DFT results

[r²SCAN-D4/SMD//B3LYP-D4] Si(OSiH3)3-GeH3 + H2O2 reaction in water (Si–Ge bond oxidation, cluster model of SiGe under native oxide), reactants plus 3 explicit H2O, etchant conc. 1 M, multistep oxidative route (remark: this method missed its lab check; the change with temperature is unreliable; ωB97M-V's barriers for Ge and SiGe are far above those from measured etch rates): log10 of the pseudo-first-order Eyring rate constant per bond in s⁻¹ at 80 °C and 1 mol/L etchant = -1.8